Computed values

According to r2SCAN+U+rVV10, HoCoFeCl7 (C2/m) has a volume of 24.1 Å³ per atom.

According to r2SCAN+U, YCrSbO6 (Cc) has a volume of 12.2 Å³ per atom.

At the r2SCAN+rVV10 level, ordered In0.5Ga1.5Se3 (P31, no. 144) shows a volume of 25.8 Å³ per atom.

According to r2SCAN+rVV10, AlNbMoO7 (P21, no. 4) has a volume of 11.4 Å³ per atom.

According to r2SCAN+rVV10, VSb2Se7 (P-1, no. 2) has a volume of 29.1 Å³ per atom.

At the r²SCAN level, InGeO (P42/mcm, no. 132) shows a volume of 20.4 Å³ per atom.

According to r2SCAN+U, SrCu2Ni2F12 (Pn-3, no. 201) has a volume of 12.9 Å³ per atom.

According to r2SCAN+rVV10, CoGa2VTe6 (C2/m, no. 12) has a volume of 27.4 Å³ per atom.

According to r²SCAN, ZrVGe2 (Pnnm, no. 58) has a volume of 16.7 Å³ per atom.

At the r2SCAN+rVV10 level, Bi2SbTe5 (P-3m1, no. 164) shows a volume of 34.2 Å³ per atom.

At the r2SCAN+U+rVV10 level, CaCu2O3 (Cmmm) shows a volume of 11.7 Å³ per atom.

According to r2SCAN+U, Li2Mn3GeO6 (P-31m, no. 162) has a volume of 10.5 Å³ per atom.